[GGA-PBEsol] Co3Ge2 in R-3m, (10-11) slab, film thickness 16.6 Å: surface energy per unit area = 1.79 J m-2
[HSE] K2NaGaAs2, (010) slab, approx. thickness 7 Å, Cs instead of the outermost K: VBM depth below vacuum = 1.74 eV
[PBEsol+DMFT] δ-Pd2Al3, W-on-Al substitution (W_{Al}) (6-fold site), site fraction 1/18: largest paramagnetic-state d-shell local moment at long times = 0.018 Bohr magnetons, largest instantaneous d-electron local moment = 0.738 Bohr magnetons
[MACE-MPA-0 (machine-learned potential)] Sc2SnO2 in I4/mmm: cell volume per atom = 17.4 Å3/atom
[GGA-PBEsol] In2GaAl5As8 in Pm, Ge substituting for Al (site 5 of 5), 1 in 10: ΔE_sub = 1.45 eV
[GGA-PBEsol] CaHf2Ir2 in I4/mmm, (100) slab, film thickness 4.4 Å (remark: doubtful): density of states N(E) averaged over approximately E_F ± 0.2 eV = 0.924 states/eV per atom
[HSE] BaRhO6I in P312: calculated VBM–CBM gap = 3.22 eV
[GGA-PBEsol] LaFe2Si, (11-20) slab, ~8 Å thick, indexed on the ordered crystal's axes: density of states N(E) averaged over approximately E_F ± 0.2 eV = 0.941 states/eV per atom, spin polarization P close to the Fermi level = -16.95 %, largest on-site spin moment = 1.505 Bohr magnetons
[HSE] Hf3ZrTiSe10, free-standing 2D crystal: VBM depth below vacuum = 6.02 eV
[r²SCAN] AgCuZn2 in R-3m, (11-20) slab, film thickness 5.5 Å (remark: doubtful): density of states N(E) averaged over approximately E_F ± 0.2 eV = 0.307 states/eV per atom
[GGA-PBEsol] HfCuSn in P4/nmm, Ti-on-Hf substitution (Ti_{Hf}), site fraction 1/8: ΔE_sub = 0.25 eV
[PET-MAD-S 1.6 (machine-learned potential)] RbTlAu2I4 in I222 (remark: without LO-TO splitting): top zone-centre optical mode = 184 1/cm
[r2SCAN+D3(BJ)] ordered MoSe1.6Te0.4 in Cm (remark: doubtful): average electron effective mass = 0.63 mₑ
[r2SCAN-L] Mg2IrZn2 in C2/c: density of states N(E) averaged over approximately E_F ± 0.2 eV = 0.376 states/eV per atom
[r2SCAN+rVV10] W6Ni7 in R-3m, (10-11) slab, film thickness 8.0 Å: density of states N(E) averaged over approximately E_F ± 0.2 eV = 1.031 states/eV per atom
[PET-MAD-S 1.6 (machine-learned potential)] In3GaBNP4 in Cm: enthalpy of formation = -0.15 eV atom⁻¹
[GGA-PBEsol] MnNi3 in I4/mmm, (100) slab, film thickness 5.3 Å: magnetization M = 1.28 μB/atom
[HSE] TiNb4Mo5 in P4/mmm, (101) slab, film thickness 12.5 Å: work function = 3.68 eV
[BEEF-vdW] BaZn3P3 in Pm-3n, Mg-on-Zn substitution (Mg_{Zn}), site fraction 1/12: density of states N(E) averaged over approximately E_F ± 0.4 eV = 0.193 states/eV per atom
[r2SCAN+SOC] AgInBi in Immm, (001) slab, film thickness 5.9 Å (remark: doubtful): work function = 4.14 eV
[r2SCANh] 1T-PtS2 in P-3m1: calculated widest DOS gap near the Fermi level E_F = 1.193 eV, calculated E_LUMO − E_HOMO = 1.193 eV; vs measured: band gap 0.95 eV (layer-type structure)
[GGA-PBEsol] wolframite-type ScNbO4, Er-on-Sc substitution (Er_{Sc}), site fraction 1/4: lattice parameter a = 4.867 Å, unit cell dimension b = 5.659 Å, c-axis lattice parameter = 5.115 Å, ⟨d⟩ from the doped site to its 6 NNs = 2.223 Å, change in average atomic volume = 1.957 %
[r²SCAN] Cr2Pd2Ag3Au in Fmmm: enthalpy of formation = -0.03 eV atom⁻¹
[optB88-vdW] SnGeBi2Te5 in R3m, Cl-on-Te substitution (Cl_{Te}) (next to 6 Bi), site fraction 1/20: calculated E_LUMO − E_HOMO = 0.000 eV